Simulation summary

At the PET-OMAD-S (machine-learned potential) level, orthorhombic Ga5SbAs2Se3 (Pmm2) shows a modulus of rigidity (Hill average) of 23.25 GPa, a Hill-averaged Young's modulus of 58.67 GPa, a highest Γ-point phonon frequency of the simulation cell of 268.3 cm⁻¹, an E_mix (ref. Ga5As3Se3 and Ga5Sb3Se3, both Pmm2) of 6.325 meV per atom, a ν_VRH of 0.262 and a longitudinal wave velocity of the polycrystalline aggregate of 3.720 km s⁻¹. According to PET-OMat-S (machine-learned potential), MnCo2Ge (P4/mmm) has a modulus of rigidity (Hill average) of 87.90 GPa, a Hill-averaged Young's modulus of 226.4 GPa, an elastic modulus C11 of 306.4 GPa, an elastic modulus C12 of 73.63 GPa, an elastic modulus C13 of 142.6 GPa and an elastic modulus C33 of 273.3 GPa. At the MACE-MPA-0 (machine-learned potential) level, Fe4Ru8MgInGa2 (I4/mmm) shows a modulus of rigidity (Hill average) of 93.35 GPa, a Hill-averaged Young's modulus of 242.3 GPa, a highest Γ-point phonon frequency of the simulation cell of 331.6 cm⁻¹, an E_mix (ref. Fe2Ru4InGa and Fe2Ru4MgGa, both P4/mmm) of -1.737 meV per atom, a ν_VRH of 0.298 and a longitudinal wave velocity of the polycrystalline aggregate of 5.784 km s⁻¹. According to PET-OMAD-S (machine-learned potential), rhombohedral Na2PbGeCl6 (R3) has a modulus of rigidity (Hill average) of 6.44 GPa, a Hill-averaged Young's modulus of 17.13 GPa, an elastic modulus C11 of 23.88 GPa, an elastic modulus C12 of 12.46 GPa, an elastic modulus C13 of 13.56 GPa and an elastic modulus C33 of 23.87 GPa.